DFT results

a-SiO2 (4.1 OH/nm²), band of the bend of OH bonded to Si (mixed with the motion of the slab's own bonds; Si-O stretch of OH bonded to Si; the 2nd highest in wavenumber of 3 such; one mode per cell) at the reacting site before the step O-H* + SiMe3(NMe2) → O-SiMe2(NMe2)* + CH4, 1.5 nm² cell by PBEsol (remark: not checked against measurements; one small patch, and a learned potential made the glass; less sure, as it couples to atoms that were held; rough, from few k-points) => sum of the two in-plane components of the infrared intensity per cell 190 km/mol